{"formula": "CuAuY2Si2", "sg": "P-6m2, No. 187", "xc": "GGA-PBEsol", "stiffness matrix element C33 [GPa]": 107.6, "stiffness matrix element C44 [GPa]": 58.30, "ν_VRH": 0.277, "v_L (polycrystal) [km/s]": 5.002, "polycrystalline shear wave velocity [km/s]": 2.780, "θ_D from elastic constants [K]": 344.6}
{"formula": "Ca3PtZn8", "sg": "R-3m", "case": "neutral Ca vacancy (16-fold site), 48-atom cell, from the pure elements", "xc": "GGA-PBEsol", "remark": "doubtful", "E_f [eV]": 1.9}
{"formula": "K2CsI2Br", "sg": "Cmmm, No. 65", "xc": "r²SCAN", "bulk modulus K [GPa]": 11}
{"formula": "Ba3SSe2", "sg": "P-3m1", "case": "neutral Se vacancy, 24-atom cell", "xc": "r²SCAN", "average outward displacement of the defect's nearest neighbors [Å]": 0.070, "largest atomic shift in the host crystal [Å]": 0.072}
{"formula": "Zn2AuMn", "sg": "I-4m2, No. 119", "case": "Zn_Mn^{0}, cell size N_atoms = 32", "xc": "r²SCAN", "electronic density of states near the Fermi level (within about 0.4 eV) [states/eV per atom]": 0.335, "degree of spin polarisation around E_F [%]": -21.45, "total magnetization of the cell [μ_B]": 27.95, "maximum spin magnetic moment on a single atom [μ_B]": 4.107}
{"formula": "Al2Zn9Y3", "sg": "C2/m, No. 12", "case": "V_Y^{0} (17-fold site), cell size N_atoms = 28", "xc": "HSE", "electronic density of states near the Fermi level (within about 0.4 eV) [states/eV per atom]": 0.404}
{"formula": "GaRbP", "sg": "C2/m, No. 12", "case": "V_Ga^{0}, cell size N_atoms = 36", "xc": "r²SCAN", "average outward displacement of the defect's nearest neighbors [Å]": 0.279, "largest atomic shift in the host crystal [Å]": 0.608}
{"formula": "rock salt indium(III) phosphide", "case": "Fe_In, doped with 6.25% iron", "xc": "PBEsol+DMFT", "largest paramagnetic-state d-shell local moment at long times [μ_B]": 0.581, "highest instantaneous on-site magnetic moment of the d electrons [μ_B]": 1.756}
{"formula": "SnMgAt4", "sg": "C2/m, No. 12", "case": "2D sheet, 2-layer", "xc": "DFT-LDA", "computed band gap E_g [eV]": 1.6}
{"formula": "InPd9Mg2", "sg": "P4/mmm, No. 123", "case": "V_Mg^{0}, cell size N_atoms = 24", "xc": "r²SCAN+SOC", "electronic density of states near the Fermi level (within about 0.4 eV) [states/eV per atom]": 0.838}
{"formula": "Ag2ZrHf (110) surface", "sg": "P4mm, No. 99", "case": "film thickness 7.3 Å", "xc": "r²SCAN+SOC", "remark": "doubtful: it includes the strain energy of another functional's geometry", "surface energy σ [J m⁻²]": 1.7}
{"formula": "Ga3Pd2PtMg3 (10-10) surface", "sg": "P-62m, No. 189", "case": "film thickness 12.0 Å", "xc": "r²SCAN", "average nearest-neighbor distance [Å]": 2.603, "slab thickness between the outermost nuclei [Å]": 10.50, "shortest interatomic distance [Å]": 2.520}
{"formula": "CaHfS3", "sg": "Pnma", "case": "(100) surface, 3.5 Å film", "xc": "HSE", "average nearest-neighbor distance [Å]": 2.490, "slab thickness between the outermost nuclei [Å]": 2.283, "shortest interatomic distance [Å]": 2.394}
{"formula": "MgRb2ClBr3 (100) surface", "sg": "Immm, No. 71", "case": "film thickness 12.5 Å", "xc": "HSE12+SOC", "ionization energy [eV]": 6.5}
{"formula": "Li2TiTeO6", "sg": "R3", "xc": "r²SCAN", "lattice parameter a [Å]": 5.048, "lattice constant c [Å]": 13.39}
{"formula": "Cu2Au3Zr3 (10-10) surface", "sg": "P-62m, No. 189", "case": "film thickness 11.9 Å", "xc": "HSE", "work function [eV]": 4.3}
{"formula": "Ni4Pt4Fe", "sg": "I4/mmm, No. 139", "xc": "r²SCAN", "electronic density of states near the Fermi level (within about 0.4 eV) [states/eV per atom]": 0.705, "degree of spin polarisation around E_F [%]": -50.70, "maximum spin magnetic moment on a single atom [μ_B]": 3.361}
{"formula": "CuBaAs (100) surface", "sg": "I41md, No. 109", "case": "film thickness 6.6 Å", "xc": "HSE", "remark": "doubtful: it includes the strain energy of another functional's geometry", "surface energy σ [J m⁻²]": 0.9}
{"formula": "BaZnGa2Al", "sg": "I-4m2", "case": "neutral O interstitial, 25-atom cell", "xc": "r²SCAN", "electronic density of states near the Fermi level (within about 0.4 eV) [states/eV per atom]": 0.321}
{"formula": "SnHgTl2Se4", "sg": "I-42m, No. 121", "case": "Ag_Hg, 1 in every 4 substituted", "xc": "r²SCAN", "lattice parameter a [Å]": 8.049, "lattice constant c [Å]": 6.997, "avg. dopant–NN distance (4 neighbors) [Å]": 2.749, "atomic volume change ΔΩ/Ω_0 [%]": -2.280}
{"formula": "TiBaS4 (001) surface", "sg": "C2/c, No. 15", "case": "film thickness 8.3 Å", "xc": "r²SCAN+D3(BJ)", "electron affinity (EA) [eV]": 3.8}
{"formula": "Au5Co", "case": "(101)-oriented slab, slab thickness ca. 11 Å, Miller indices {331} referred to the underlying cubic lattice", "xc": "r²SCAN", "magnetic moment per atom [μB per atom]": 0.3}
{"formula": "Na3CrO4", "case": "(100) film, about 10 Å thick (on the ordered crystal's own axes), with S for the outermost O", "xc": "GGA-PBEsol", "electronic density of states near the Fermi level (within about 0.2 eV) [states/eV per atom]": 0.533, "degree of spin polarisation around E_F [%]": 100, "maximum spin magnetic moment on a single atom [μ_B]": 0.860}
{"formula": "SnRb2Br2Cl4", "sg": "I4/mmm, No. 139", "xc": "rev-vdW-DF2", "average electron effective mass [mₑ]": 0.38}